Computed values

Li2CdZnSb2 (R3m) | LDA | bulk modulus 50 GPa